DFT results

tetragonal SrMn2F8 (I422) by r2SCAN meta-GGA => theoretical band gap on the k-point mesh, which may exceed the true gap (0 if below 0.1 eV) 3.16 eV
rhombohedral CdCoC2O6 (R-3) by PBE+U => theoretical band gap on the k-point mesh, which may exceed the true gap (0 if below 0.1 eV) 2.63 eV
monoclinic Sm2Y6Fe5C12 (C2/m) by DFT (PBE) (remark: 4f levels left out) => theoretical band gap on the k-point mesh, which may exceed the true gap (0 if below 0.1 eV) 0.00 eV
rhombohedral Er3Mn2V3O14 (R-3m) by PBE+U (remark: 4f levels left out) => theoretical band gap on the k-point mesh, which may exceed the true gap (0 if below 0.1 eV) 0.00 eV
orthorhombic Mg2Mo2FeO8 (Cmce) by PBE+U => theoretical band gap on the k-point mesh, which may exceed the true gap (0 if below 0.1 eV) 1.42 eV
trigonal LiMnAlF6 (P321) by r2SCAN meta-GGA => theoretical band gap on the k-point mesh, which may exceed the true gap (0 if below 0.1 eV) 4.33 eV
monoclinic Na3V3RhO8 (C2/m) by r2SCAN meta-GGA => theoretical band gap on the k-point mesh, which may exceed the true gap (0 if below 0.1 eV) 0.00 eV
Li4CrMn3O8 (P-1) by r2SCAN meta-GGA => theoretical band gap on the k-point mesh, which may exceed the true gap (0 if below 0.1 eV) 1.08 eV